Computed values

We ran r2SCAN+rVV10 on Li2BaSrBi2 (P-3m1) and found that its heat of formation is -1.02 eV/atom. When Th₂Pd₂S (I4/mmm, no. 139) is calculated with r2SCAN+rVV10, the heat of formation is -1.37 eV/atom. When Ta3Si2N6 (P-3m1) is calculated with r2SCAN+rVV10, the heat of formation is -1.23 eV/atom. We ran PBEsol on AgCdAl₈ (P3m1, no. 156) and found that its heat of formation is 0.00 eV/atom. We ran HSE06 on monoclinic GaAlO₃ and found that its heat of formation is -2.56 eV/atom. When BaTiOF₄ (Pbcm, no. 57) is calculated with r2SCAN, the heat of formation is -3.91 eV/atom. We ran rev-vdW-DF2 on SrBi3O4Br3 (I4mm) and found that its heat of formation is -1.57 eV/atom. We ran r2SCAN+rVV10 on orthorhombic antimony(III) selenide and found that its heat of formation is -0.29 eV/atom. When Sb2Se3 (Pnma) is measured, the formation enthalpy is -128.7 kJ/mol (298.15 K). We ran r2SCAN on Ti₂TaB₄ (Imm2, no. 44) and found that its heat of formation is -1.00 eV/atom. When Na₂Be₄O₅ (Cm, no. 8) is calculated with r2SCAN, the heat of formation is -2.50 eV/atom. When NaLi2H3 (Immm) is calculated with r2SCAN, the heat of formation is -0.37 eV/atom. We ran r2SCAN on Ca₁₁Si₄O₁₈S (I4/mmm, no. 139) and found that its heat of formation is -3.24 eV/atom. We ran r2SCAN+rVV10 on Na₃VSeS₃ (Cmc2₁, no. 36) and found that its heat of formation is -1.19 eV/atom. When alumotantite (aluminium tantalate) is calculated with HSE06, the heat of formation is -3.04 eV/atom. We ran r2SCAN on TaAl₂Si (I4/mmm, no. 139) and found that its heat of formation is -0.23 eV/atom. We ran PBEsol on AcTe (Fm3̄m, no. 225) and found that its heat of formation is -1.51 eV/atom. We ran r2SCAN on Sr₃Cu₂Zn₂Sb₄ (P3̄m1, no. 164) and found that its heat of formation is -0.73 eV/atom. We ran r2SCAN+rVV10 on Li₂HgSnTe₄ (I4̄2m, no. 121) and found that its heat of formation is -0.55 eV/atom. We ran r2SCAN on YPd₂Be₃ (Cmmm, no. 65) and found that its heat of formation is -0.55 eV/atom. We ran r2SCAN on Rb₃TlF₆ (Fm3̄m, no. 225) and found that its heat of formation is -2.60 eV/atom. We ran r2SCAN+rVV10 on Hg₃Tl₄ (I4̄3d, no. 220) and found that its heat of formation is 0.00 eV/atom. We ran r2SCAN on Mg₂Ir₃Zn (P6₃/mmc, no. 194) and found that its heat of formation is -0.28 eV/atom. We ran r2SCAN on La₂Ir₃Si (R3̄m, no. 166) and found that its heat of formation is -0.87 eV/atom. When ordered MoTe₀.₅S₁.₅ (P3m1, no. 156) is calculated with r2SCAN+D4, the heat of formation is -0.77 eV/atom.